{"compound": "orthorhombic Ti₃Ru₃IrRh₂Al₃", "space_group": "Imm2", "method": "LDA", "remark": "doubtful: it includes the strain energy of another functional's geometry", "energy of mixing ΔE_mix (reference states: TiRuRhAl and TiRuIrAl, both in space group F4̄3m) [meV atom⁻¹]": 0.463}